Simulation summary

## bare Cu(111) substrate, ordered monolayer of the thiol C12H26S (R-SH → RS* + ½ H2, R = dodecyl), 3.64 × 10¹⁴ molecules/cm², 1 per cell
r2SCAN+rVV10 on rev-vdW-DF2 geometries results
remark: not checked against measurements; without the metal adatoms that real thiolates bind
reaction energy per molecule (from the uncoated surface and the gas, negative if favourable): -2.37 eV

## bare α-Al2O3(0001), ordered monolayer of the thiol C11H25NS (R-SH → RS* + H*, R = 11-aminoundecyl, H* on a surface anion), 5.11 molecules per nm², 1 per cell
BEEF-vdW on rev-vdW-DF2 geometries results
remark: not checked against measurements
reaction energy per molecule (from the uncoated surface and the gas, negative if favourable): -1.81 eV